Simulation summary

- amorphous In-Ga-Zn oxide (In:Ga:Zn = 1:1:4), Zn atom (neighbours O at 1.92, 1.97, 1.99 and 2.03 Å; H at 2.02 Å; nearest metal Zn at 2.94 Å; 2.02 Å from the defect) at interstitial H (charge 0; as H on metal; nearest metals Zn at 1.8 Å, Zn at 2.0 Å, In at 2.4 Å, Zn at 2.6 Å and In at 3.0 Å): r2SCAN (remark: a learned potential made the glass; the structure isn't a minimum in HSE06; the isotropic part lacks core polarization; this form is never the stable one in HSE06) isotropic ⁶⁷Zn hyperfine coupling -23.5 MHz, principal ⁶⁷Zn hyperfine value (smallest in size) -14.7 MHz, principal ⁶⁷Zn hyperfine value (middle in size) -26.6 MHz, principal ⁶⁷Zn hyperfine value (largest in size) -29.1 MHz
- (Zn, Ti)-codoped w-AlN with Zn on 12.5% and Ti on 12.5% of cation sites, stress-free, single Al$_{36}$Zn$_6$Ti$_6$N$_{48}$ special quasirandom structure, lowest-barrier path found without constraints for polarization reversal in 48 formula units: r2SCAN+rVV10 (remark: not checked against measurements) switching barrier 77.9 meV per formula unit
- underdense amorphous InGaZnO$_4$ of density 4.75 g/cm³, O atom (bonded to 2 In and 1 Ga at 1.86 to 2.21 Å), quenched structure 8, no defects: r2SCAN (remark: such values missed their lab check; a learned potential made the glass) quadrupole coupling C_Q of ¹⁷O 5.02 MHz, field-gradient asymmetry η 0.42
- Al in Fm-3m, Si-F pair (Si on Al's site and F off-centre on a vacant Al site), 108-site supercell, 3.27 Å apart, on lattice sites 3.99 Å apart, sharing 2 host neighbours, F beside 3 Al: RPBE on rescaled r2SCAN geometries (remark: the same calculation in r2SCAN missed its lab check on indium's pairs in Cu and Ag; takes r2SCAN's k-mesh correction, which is too large for this functional; may include binding to the vacancy beside F) binding energy (positive if they attract) -0.002 eV